Simulation summary

According to r2SCAN+U shifted to the HSE06 gap, F8Li2Ni3 (C2/m) has a long-wavelength index of refraction of 1.48, a high-frequency dielectric constant of 2.19, a refractive index at 589 nm of 1.49, a birefringence Δn at long wavelengths of 0.031, a birefringence at 589 nm of 0.033 and an Abbe number of 76.